First-principles data

## cobalt (Co) (space group #194), unsupported (0001) film with a thickness of 1.19 nm, made, slab of 6 atomic layers, ordered N adlayer (9.6 atoms/nm²) on the top surface, 300 K, transport along [11-20]
RPBE on rescaled PBEsol geometries results
remark: not checked against measurements; for the clean film: a lower magnetic state may have been missed
ballistic conductance ratio G/G_clean (same crystallographic direction): 0.778

## tantalum phosphide (TaP) (space group #109), unsupported (001) film with a thickness of 1.14 nm, made, non-symmetric slab, 8 layers of atoms, tantalum-terminated upper face decorated with ordered oxygen adatoms (9 nm⁻²), at 300 K, current parallel to the less resistive <100> axis in the film plane
PBEsol + non-self-consistent spin-orbit coupling on rescaled r2SCAN geometries results
remark: not checked against measurements; for the clean film: functionals differ widely on its moments
ballistic conductance ratio G/G_clean (same crystallographic direction): 0.747